Simulation summary

[r2SCAN] TlNi2S2 in No. 139: plasma frequency ωp = 2.26 eV, r.m.s. Fermi speed = 2.24 ×10⁵ m/s, figure of merit ρ0λ = 24.5 ×10⁻¹⁶ Ω m², min. plasma freq. = 0.94 eV, largest principal plasma frequency = 2.69 eV, figure of merit ρλ along the optimal transport axis = 18.0 ×10⁻¹⁶ Ω m²